First-principles data

Task: estimate the ωB97M-V//ωB97X-D3(BJ) result for the gas-phase dissociative electron attachment e⁻ + MoCl5(NHtBu) → MoCl5⁻ + NHtBu (remark: not checked against measurements; far from the other functionals; the neutral has a lower form).
Answer: 0 K thermochemical threshold energy -3.21 eV

Q: What does ωB97X-D3(BJ) give for gaseous La(CF3)2⁺ (singlet, rearranged, cation of: bis(trifluoromethyl)lanthanum)?
A: The minimum interatomic separation between La and C is 2.902 Å.

Q: What does DD-RSH-CAM give for Au in an interstitial position (Au_i) in wurtzite ZnO (remark: a lower state may be missing; a charge may not be stable; this method missed its lab check on levels)?
A: The zero-phonon line for electron capture in charge state +2 is 3.35 eV, the relaxation energy for electron capture in charge state +2 is 0.96 eV, the mean energy of the phonons coupled to electron capture by a center of charge +2 is 49 meV, the lower bound on the HR factor for electron capture at charge +2 is 19.7, the classical NMP barrier (e⁻ capture, initial charge state +2) is 1.49 eV and the Eem (radiative e⁻ capture, initial charge +2) is 2.39 eV.

Task: estimate the r2SCAN+rVV10 result for wurtzite GaN with Y on 16.7% of the cation sites ((0001) film at +3% biaxial strain, one quasi-random Ga40Y8N48 cell, single domain).
Answer: piezoelectric tensor component e33 at fixed internal coordinates -0.71 C/m2, e33 − e33^(0), with e33^(0) the clamped-ion term 2.56 C/m2 and frozen-ion elastic constant C33 358 GPa

Task: estimate the r2SCAN+rVV10 result for a single-atom S adsorbate on the Se face of unsupported Janus 2H MoSSe monolayer (remark: not checked against measurements).
Answer: binding energy of the free neutral atom to the sheet (positive if bound) 1.74 eV

Q: What does LAK on r2SCAN geometries give for an O atom (bonded to 3 Zn; 3.54 Å from the defect) at interstitial H (charge +1; as a hydroxyl; nearest metals Ga at 2.3 Å, Zn at 2.6 Å, Ga at 2.7 Å, Zn at 2.9 Å and Zn at 3.1 Å) in amorphous gallium zinc oxide with an atomic Ga:Zn ratio of 1:5 (remark: such values missed their lab check; a learned potential made the glass)?
A: The C_Q(¹⁷O) is 3.74 MHz.

Q: What does HSE06 on r2SCAN geometries give for a Ga atom (bonded to 4 O at 1.78 to 1.90 Å) in amorphous Ga-Zn oxide (Ga:Zn = 1:1) (defect-free, quenched sample 1) (remark: such values missed their lab check; a learned potential made the glass)?
A: The gallium-71 quadrupolar coupling C_Q is -23.7 MHz.

Q: What does DFT-r2SCAN give for an O atom (bonded to 2 In and 2 Zn; 2.66 Å from the defect) at an O vacancy holding one H (charge +1; as H on metal; the missing O was bonded to 3 In and 1 Zn; nearest metals Zn at 1.9 Å, In at 2.2 Å, In at 2.4 Å, In at 2.6 Å and In at 3.5 Å) in amorphous phase of In-Ga-Zn-O with 2:1:1 cation stoichiometry (remark: such values missed their lab check; a learned potential made the glass)?
A: The C_Q(¹⁷O) is -1.17 MHz and the quadrupolar asymmetry parameter ηQ is 0.51.

Task: estimate the DFT-HSE06 result for substitutional Mg on the In site (Mg_In) in w-InN (net charge -1 e).
Answer: nearest-neighbor Mg–N distance (4 N atoms) 2.11 Å and stretching force constant between magnesium and each of its 4 nearest nitrogen atoms 3.8 eV/Å²

Task: estimate the HSE06 on r2SCAN geometries (VASP) result for substitutional As on the Si site at the (4,4) quadruple Shockley stacking fault on the (0001) plane in SiC [No. 186] (4H polytype, Zhdanov stacking sequence running towards the silicon face, in the +1 charge state) (remark: not checked against measurements; uncertain by about 0.01 eV from the potential step across the fault).
Answer: energy change on moving the guest from a bulk cubic site on its lower-energy side of the polar fault to the site nearest the fault plane (negative if bound) 0.132 eV and energy change on moving the guest from a bulk cubic site on its lower-energy side of the polar fault to the lowest-energy site near the fault (negative if bound) 0.089 eV

Task: estimate the optB88-vdW//rev-vdW-DF2 result for the (2 1 1) Al3Sc surface [No. 221] (outer planes as cut: Al2/AlSc/Al2/AlSc at depths of 0.0/0.8/1.7/2.5 Å) (remark: not checked against measurements).
Answer: work function 4.30 eV

Q: What does DFT-HSE06 give for Fe in an interstitial position (Fe_i) in alpha-Al2O3 (chemical potentials referenced to the elemental phases) (remark: a lower state may be missing; a hybrid suits this metal reservoir poorly; not checked against measurements)?
A: The energy of formation for net charge 0 with the electron chemical potential at the VBM is 8.32 eV and the energy of formation for net charge -2 with the electron chemical potential at the VBM is 23.51 eV.

Q: What does DFT-r2SCAN give for an O atom (bonded to 1 In and 3 Ga; 3.30 Å from the defect) at an O vacancy (charge 0; the missing O was bonded to 3 In and 1 Ga; nearest metals Ga at 1.8 Å, In at 1.8 Å, In at 2.2 Å, In at 2.5 Å and Ga at 3.3 Å) in amorphous indium gallium oxide with an atomic In:Ga ratio of 1:1 (remark: such values missed their lab check; a learned potential made the glass)?
A: The C_Q(¹⁷O) is -3.20 MHz and the quadrupolar asymmetry parameter ηQ is 0.81.

Task: estimate the DFT-r2SCAN result for a defect pair of substitutional F on the O site and substitutional F on the O site (F_O–F_O) in monoclinic HfO2 (q = -2, 3-fold coordinated O site, host O–Hf bond lengths 2.04–2.14 Å).
Answer: Bader atomic charge at a single Hf site (distance to defect centre: 1.9 Å) 1.80 e, Bader atomic charge at a single O site (distance to defect centre: 2.3 Å) -1.32 e, Bader atomic charge at a single Hf site (distance to defect centre: 2.4 Å) 2.68 e, Bader atomic charge at a single O site (distance to defect centre: 2.4 Å) -1.37 e, Bader atomic charge at a single Hf site (distance to defect centre: 2.5 Å) 2.66 e and Bader atomic charge at a single O site (distance to defect centre: 2.7 Å) -1.35 e

Task: estimate the DFT-HSE06 result for amorphous indium zinc oxide (In:Zn = 1:5 in atomic ratio) with interstitial oxygen (at a site where it rests at charge 0 as a peroxide ion, with O bonded to In at 2.16 Å, In at 2.21 Å, and O bonded to Zn at 1.97 Å, Zn at 2.00 Å, Fermi level at the conduction band minimum, against ½O2) (remark: a learned potential made the glass; not checked against measurements, and a related check on crystals missed; a single hole may be bound too weakly; one site in one model; a lower form of another sort isn't counted).
Answer: E_form, charge state -1 0.25 eV

Q: What does ωB97M-V//r2SCAN+rVV10 give for (tert-butyl)phosphine adsorbed on Si(110), with one H on each top Si atom (1.25 nm² cell) (remark: not checked against measurements)?
A: The molecular ΔE_ads (negative for binding) is -0.37 eV.

Q: What does DFT-PBEsol give for Na in an interstitial position (Na_i) in cubic GaAs (net charge +1 e)?
A: The direction-independent on-site spring constant k of sodium is 5.6 eV/Å².

Task: estimate the rev-vdW-DF2 result for SiH2(NMe2)2 adsorbed on bare Cu(111) (intact molecule, surface coverage 1.14 nm^-2) (remark: the same calculation in r2SCAN+rVV10 missed its lab check).
Answer: binding energy to the surface (negative if bound) -1.10 eV

Q: What does rev-vdW-DF2 give for Re(0001) with adsorbed HCl and no other surface species or termination layer (intact molecule, surface coverage 0.95 nm^-2) (remark: at best metastable, as a reacted form is lower in r2SCAN+rVV10)?
A: The shortest Cl-Re bond length between adsorbate and surface is 2.72 Å.

Task: estimate the r2SCAN + harmonic transition-state theory result for an O vacancy near the interface of amorphous Al2O3 on cubic bixbyite In2O3(001) (0.0 Å into the bixbyite In2O3 from interface 1, total charge +1, reaction: H in the O vacancy → the vacancy + H on a nearby anion) (remark: one path at one site in one model; only H's modes are counted; no tunnelling; not checked against measurements).
Answer: factor by which the forward reaction is faster with hydrogen than with deuterium at 125 °C 1.6 and factor by which the forward reaction is faster with hydrogen than with deuterium at 400 °C 1.5

Q: What does ωB97M-V/SMD//B3LYP-D4 with no outer waters give for [Zr(HPO4)(OH)2(H2O)3] in aqueous solution (pentagonal bipyramidal, singlet, ligand bound by 2 phosphoryl O, protonated at phosphoryl O; ligand, in any protonation state: phosphate)?
A: The lowest Wiberg bond order from Zr to the ligand's phosphoryl O is 0.48, the highest Wiberg bond order from Zr to the ligand's phosphoryl O is 0.49, the lowest Zr–OH WBI is 0.82, the largest Zr–hydroxide Wiberg bond order is 0.90, the smallest Zr–O(water) Wiberg bond index (WBI) is 0.29 and the max. WBI(Zr–OH2) is 0.32.

Q: What does DFT-r2SCAN give for InP [F-43m] (in shear on (111) along [11-2], other stresses relaxed)?
A: The deformation energy (21% strain in shear) is 75.4 meV atom⁻¹, the deformation energy (24.5% strain in shear) is 98.3 meV atom⁻¹, the deformation energy (28% strain in shear) is 123.0 meV atom⁻¹, the deformation energy (31.5% strain in shear) is 149.1 meV atom⁻¹, the deformation energy (35% strain in shear) is 176.3 meV atom⁻¹ and the deformation energy (38.5% strain in shear) is 203.8 meV atom⁻¹.

Q: What does CCSD(T)//PBE0-D3(BJ) give for the gas-phase reaction ZnMe(NHiPr) → ZnMe(NH2) + propene (remark: not checked against measurements)?
A: The ΔH(298 K) of reaction is 64.7 kJ mol⁻¹.

Q: What does r2SCAN+rVV10 give for Ca/Zr co-substituted wurtzite AlN with cation-site fractions of 16.7% Ca and 16.7% Zr ((0001) film, εxx = εyy = -2%, single SQS cell (Al32Ca8Zr8N48)) (remark: this method missed its lab check)?
A: The electromechanical coupling factor kt² is 6.1 %.

Q: What does r2SCAN+rVV10 give for the Cu monomer on Mo(110) with a quarter of the first-layer atoms replaced by Ta (remark: the added element's arrangement is assumed)?
A: The nearest-neighbor Mo distance at the lowest-energy site is 2.52 Å, the height above the topmost atom of the clean surface at the most stable adsorption site is 1.84 Å, the atoms-in-molecules (AIM) charge at the lowest-energy site is -0.29 e and the absolute value of the Hirshfeld-projected spin moment on the adatom, most stable site is 0.00 Bohr magnetons.

Task: estimate the r2SCAN+rVV10 result for the band of the twist of SiH2 bonded to two O (one mode per cell) at the reacting site after the step O-SiH2I* + H2O → O-SiH2(OH)* + HI (earlier: SiH2I2 binds at O-H and loses I as HI) on alpha-cristobalite SiO2 (101) surface carrying 4.9 × 10¹⁴ single silanols/cm² (1.6 nm² surface cell) (remark: such values missed their lab check in r2SCAN+rVV10; the product may have lower forms).
Answer: harmonic frequency 781 1/cm and harmonic frequency with H replaced by D 570 1/cm

Q: What does r2SCAN ΔSCF on r2SCAN+rVV10 geometries give for a surface Ga atom (bonded to F and 3 N; 1.7 Å below the surface's top heavy atom; one of 3 alike) of GaN(0001) slab with three F adatoms per four first-layer Ga atoms (remark: its lab check passed, but had no case like this; the slab has an unscreened polarization field)?
A: The final-state term of ΔEB(Ga 2p3/2) relative to the substrate peak is 0.48 eV.

Q: What does harmonic transition-state theory on RPBE//rev-vdW-DF2 give for *IrCl(CO)3 + *AlCl3 → *Ir(CO)3 + *AlCl4 on the mixed Al/Ir-terminated IrAl(110) surface (remark: only an estimate, as no saddle converged; further bonds break past the saddle)?
A: The log10 of the forward rate coefficient in s⁻¹ per surface site at 200 °C, for unit coverages of the reactants is 8.3, the log10 of the forward rate coefficient in s⁻¹ per surface site at 300 °C, for unit coverages of the reactants is 9.2, the log10 of the forward rate coefficient in s⁻¹ per surface site at 400 °C, for unit coverages of the reactants is 9.7 and the 300 °C reverse rate constant per site at unit coverages, log10(k/s⁻¹) is 5.8.

Task: estimate the DFT-r2SCAN result for Al vacancy in Al2Ca [Fd-3m] (remark: not checked against measurements).
Answer: migration activation volume 3.9 Å^3, harmonic transition state theory (hTST) attempt frequency 6.8 THz and modulus of the transition state's imaginary vibrational frequency 3.8 THz

Task: estimate the PBEsol on HSE06+D3(BJ) geometries result for the model's 7 O atoms bonded to four Al in the amorphous Al2O3 in a stack of amorphous Al2O3 film on SnO(001) (remark: atoms' shifts narrowly missed their lab check; one small model of the interface; includes this model's interface dipole).
Answer: avg. initial-state O 1s CLS vs. mean BE in the SnO interior -0.05 eV, minimum oxygen 1s binding energy shift excluding final-state effects, measured from the average line inside the SnO -0.74 eV and maximum initial-state chemical shift of the O 1s binding energy from its average inside the SnO 0.43 eV

Q: What does harmonic transition-state theory on RPBE//rev-vdW-DF2 give for *SiHF → *SiF + *H over Ir(111) (remark: the saddle is mainly another motion than the bond's breaking)?
A: The log10 of the forward rate constant in s⁻¹ at 200 °C is 11.9, the log10 of the forward rate constant in s⁻¹ at 300 °C is 11.9, the log10 of the forward rate constant in s⁻¹ at 400 °C is 12.0 and the 300 °C reverse rate constant per site at unit coverages, log10(k/s⁻¹) is 5.1.

Task: estimate the DFT-r2SCAN result for an O atom (bonded to 3 In; 3.18 Å from the defect) at an O vacancy (charge 0; the missing O was bonded to 4 In; nearest metals In at 1.6 Å, In at 1.8 Å, In at 2.4 Å, In at 2.5 Å and In at 3.7 Å) in amorphous In2O3 (remark: such values missed their lab check; a learned potential made the glass).
Answer: C_Q(¹⁷O) 3.38 MHz and quadrupolar asymmetry parameter ηQ 0.43